DFT results

## LiPd2Mn in Fm-3m
MACE-MPA-0 (machine-learned potential) results
shear modulus (Hill average): 36.87 GPa
Young's modulus (Hill average): 98.18 GPa
elastic constant C11: 116.9 GPa
elastic constant C12: 87.25 GPa
elastic constant C44: 66.70 GPa
Poisson's ratio (Hill average): 0.332

## Zn5HgSe3Te3 in P3m1
SevenNet-l3i5 (machine-learned potential) results
shear modulus (Hill average): 17.72 GPa
Young's modulus (Hill average): 47.15 GPa
elastic constant C11: 70.42 GPa
elastic constant C12: 38.36 GPa
elastic constant C13: 28.33 GPa
elastic constant C33: 85.92 GPa

## Ni5Pd in P-62m, lattice fixed to that of MnNi5
PET-OMat-S (machine-learned potential) results
shear modulus (Hill average): 76.45 GPa
Young's modulus (Hill average): 207.2 GPa
elastic constant C11: 355.5 GPa
elastic constant C12: 193.5 GPa
elastic constant C13: 163.4 GPa
elastic constant C33: 393.9 GPa

## Ni5Nb2Ta2 in Immm
PET-OMat-S (machine-learned potential) results
shear modulus (Hill average): 53.34 GPa
Young's modulus (Hill average): 146.5 GPa
Poisson's ratio (Hill average): 0.373
longitudinal speed of sound in a polycrystal: 4.884 km/s
transverse speed of sound in a polycrystal: 2.195 km/s
elastic Debye temperature: 305.7 K

## Au3Ag2MgBa in C2
MACE-MPA-0 (machine-learned potential) results
shear modulus (Hill average): 24.18 GPa
Young's modulus (Hill average): 64.42 GPa
Poisson's ratio (Hill average): 0.332
longitudinal speed of sound in a polycrystal: 3.038 km/s
transverse speed of sound in a polycrystal: 1.522 km/s
elastic Debye temperature: 181.4 K

## Co2MoTi3 in P-3m1
PET-OMat-S (machine-learned potential) results
shear modulus (Hill average): 72.08 GPa
Young's modulus (Hill average): 189.5 GPa
elastic constant C11: 260.0 GPa
elastic constant C12: 119.6 GPa
elastic constant C13: 130.5 GPa
elastic constant C33: 251.3 GPa

## Mn3CaSiGe3O12 in R-3
PET-OMat-S (machine-learned potential) results
remark: not the ground state
shear modulus (Hill average): 109.2 GPa
Young's modulus (Hill average): 274.6 GPa
elastic constant C11: 341.5 GPa
elastic constant C12: 116.7 GPa
elastic constant C13: 107.0 GPa
elastic constant C33: 352.3 GPa

## LuF3 (lutetium(III) fluoride) in P6_3/m
r2SCAN results
shear modulus (Hill average): 43.54 GPa
Young's modulus (Hill average): 111.7 GPa
elastic constant C11: 115.9 GPa
elastic constant C12: 59.12 GPa
elastic constant C13: 60.77 GPa

## ordered In0.5Al1.5S0.5Te2.5 in Cm, lattice fixed to that of InSb3STe5
r2SCAN+rVV10 results
remark: doubtful: a control may not isolate what it is meant to, or may not be quite as described
shear modulus (Hill average): 11.02 GPa
Young's modulus (Hill average): 26.64 GPa

## ordered Cd0.6Hg0.4S0.6Te0.4 in I-4m2
PET-OMAD-S (machine-learned potential) results
shear modulus (Hill average): 11.99 GPa
Young's modulus (Hill average): 33.33 GPa
elastic constant C11: 79.19 GPa
elastic constant C12: 29.99 GPa
elastic constant C13: 44.09 GPa
elastic constant C33: 59.39 GPa

## GaSb (gallium(III) antimonide) in F-43m, lattice fixed to that of InSb
PET-OMat-S (machine-learned potential) results
shear modulus (Hill average): 21.11 GPa
Young's modulus (Hill average): 43.93 GPa
elastic constant C11: 38.37 GPa
elastic constant C12: 4.73 GPa
elastic constant C44: 24.57 GPa
Poisson's ratio (Hill average): 0.041
experiment: unstrained GaSb (phase not stated): shear modulus = 34.2 GPa (isotropic average); unstrained GaSb (sphalerite, F-43m): Poisson's ratio = 0.3; unstrained GaSb (zincblende, F-43m): Young's modulus = 88 GPa (isotropic polycrystal average)

## PtNi3Ta8 in I4/m
PET-OMat-S (machine-learned potential) results
shear modulus (Hill average): 78.74 GPa
Young's modulus (Hill average): 210.2 GPa
highest zone-centre vibration of the computed cell: 349.4 cm⁻¹
energy relative to the P422 order: 6.273 meV/atom
Poisson's ratio (Hill average): 0.335
longitudinal speed of sound in a polycrystal: 4.517 km/s